Computed values

* Cl on O's site in amorphous InGaZnO4, at an O site originally bonded to Zn at 1.97 Å, Ga at 2.01 Å, In at 2.11 Å, In at 2.54 Å: HSE06 (relaxed in HSE06) (remark: a learned potential made the glass; not checked against measurements; one site in one model) O-vacancy filling reaction energy vs. ½Cl2 (q_empty = 0, q_filled = +1, E_F at CBM, favorable below zero) -1.76 eV, O-vacancy filling reaction energy vs. ½Cl2 (q_empty = +2, q_filled = +1, E_F at CBM, favorable below zero) -2.27 eV